Within HSE06, Mo2Ge3Te (space group Cm) is found to have a calculated energy band gap of 0.00 eV. Al2LaO6Y (space group #26) was studied in r²SCAN with the gap of HSE06, with independent particles, where its maximum principal long-wavelength index of refraction equals 1.96 and its effective single-oscillator energy equals 11.4 eV. GaIrO6Te (space group #102) (temperature: 300) was studied in r2SCAN, where its 4ph scattering rate Γ_4ph normalised by the total rate for heat-carrying modes at room temperature (BTE with r2SCAN force constants) equals 6.4 % and its phonon mean-free-path at a normalised accumulated thermal conductivity of 0.5 at room temperature (Peierls–Boltzmann equation, r²SCAN) equals 74.4 nm. Li2Sn2Te3 (space group #166) was studied in r²SCAN+rVV10, where its ΔHf equals -0.64 eV atom⁻¹. Ag2CdTe4Ti (space group #121) (temperature: 300, bands: hse06, carriers: holes, doping: 19) was studied in AMSET without the carriers' screening of phonons (r²SCAN's bands fitted to HSE06's, with spin-orbit coupling), where its p-type carrier mobility at room temperature computed with AMSET equals 30 cm²/Vs, its second-best-axis μp at room temperature computed with AMSET equals 43 cm²/Vs, its fraction of hole scattering due to polar phonons in the pure crystal at room temperature equals 94 %, its 1/τ_POP (holes, pure crystal, 300 K) equals 73.0 per ps, its hole drift mobility μ computed using AMSET at a carrier density of 10¹⁹ cm⁻³ and 300 K equals 23 cm²/Vs and its σ (p = 10¹⁹ cm⁻³, 300 K, AMSET) equals 37 S/cm. Li2PdSi (space group R-3m) was studied in r2SCAN, where its modulus of elasticity in shear equals 39 GPa and its Young's modulus (Y) equals 99 GPa. AgNbO3 (space group #161) was studied in G₀W₀@r²SCAN (with r²SCAN's spin-orbit coupling added), where its calculated lowest direct G₀W₀ quasiparticle gap including SOC equals 3.48 eV and its calculated ΔEg (direct minus fundamental, SOC-corrected G0W0) equals 0.06 eV. Within r2SCAN, BCa2Pd6 (space group #225) is found to have a B0 of 125 GPa. Within DD-RSH-CAM, C2Mg (space group #136) is found to have a calculated energy band gap of 4.83 eV. Within Boltzmann equation in r²SCAN+rVV10, Si2Te3 (space group #178) (remark: relaxed again to an a axis 8% shorter than its try's) is found to have a mean relative phonon linewidth at room temperature (BTE, r2SCAN) of 1.37 %. Within HSE06, Al2PbTe4 (space group #66) is found to have a calculated energy band gap of 2.01 eV. AlAu2Sr (space group #62) was studied in r2SCAN, where its modulus of elasticity in shear equals 24 GPa and its Young's modulus (Y) equals 65 GPa. BaS3Sn (space group #62) was studied in HSE06+D3, where its ΔHf equals -1.39 eV atom⁻¹. Re8CuAl5 (space group P4/nmm) was studied in r2SCAN, where its total magnetic moment per atom equals 0.00 μB per atom. YAg3OBr3Cl (space group P4/nmm) was studied in Meep, on r²SCAN with the gap of HSE06, where its polarization extinction ratio (PER) of the wire grid at 193 nm equals 41.1 dB and its TM transmittance of the wire-grid polarizer at 193 nm equals 28 %. Within HSEsol, AlN2Sc (space group #33) is found to have a calculated energy band gap of 3.87 eV. Within r2SCAN, Mg12N3Sc2 (space group #166) is found to have a ΔHf of -0.62 eV atom⁻¹. I4Nb (space group #36) was studied in r²SCAN+D4, where its B0 equals 14 GPa. Within r2SCAN, the (101) surface of CdAl3Sb4 (space group I-42m) is found to have a surface formation energy of 0.50 J/m². InN6Pa3 (space group #36) was studied in r²SCANh, where its calculated lowest direct bandgap equals 2.76 eV, its calculated band-gap energy (incl. SOC) equals 2.42 eV, its ρ_calc equals 10.31 g cm⁻³ and its energy above the convex hull of competing phases equals 43 meV atom⁻¹. O8SnZr3 (space group #47) was studied in r2SCAN, where its CBM effective mass equals 0.46 m₀. SrCN2 (space group Pnnm) was studied in r²SCAN+rVV10, where its B0 equals 63 GPa. a (114)-oriented Pd3PtZn4 surface (space group #139) was studied in r2SCAN, where its electron work function equals 4.79 eV. AmCsO4 (space group #14) was studied in r2SCAN, where its ΔHf equals -1.95 eV atom⁻¹.